ordered PdPtCd4Mg1.5Zn0.5 (Fmm2) by r²SCAN (remark: doubtful: it includes the strain energy of another functional's geometry) => energy of mixing ΔE_mix (reference states: PdPtCd4Zn2 and PdPtCd4Mg2, both in space group Pmm2) -2.913 meV/atom